Computed values

Q: What does optB86b-vdW on r²SCAN geometries give for Sn in solid solution in RuSi [Pm-3m, No. 221] (chemical-potential range limited by precipitation of the pure elements or by vacancies forming spontaneously, without other compounds as competing phases) (remark: the same calculation in r2SCAN missed its lab check; may not be converged with the cell's size; this route is in doubt)?
A: The activation energy for Ru-vacancy-mediated diffusion at equilibrium under Ru-rich conditions, referenced to the most stable site is 7.57 eV and the equilibrium activation energy Q for diffusion via Ru vacancies in the Si-rich limit, measured from its lowest-energy site is 5.77 eV.